- K4Er3ScO8 [R-3m]: r2SCAN with HSE06 band edges (remark: only lower bounds) p-type doping limit above the VBM 0.43 eV, depth of the n-type pinning level below EC 1.48 eV
- InGaAlSb3 [Imm2], Ga on In's site, in the growth that favours it most: r2SCAN+rVV10 with HSE06 band edges defect formation energy with EF halfway between the VBM and CBM 0.01 eV